formula  symmetry  functional  states at the Fermi level per eV per atom of its element (Ir 5d)  states at the Fermi level per eV per atom of its element (Ga 4s)  states at the Fermi level per eV per atom of its element (Ga 4p)
Mg₂Ir₂Ga  Immm, no. 71  r2SCAN meta-GGA  0.47  0.052  0.21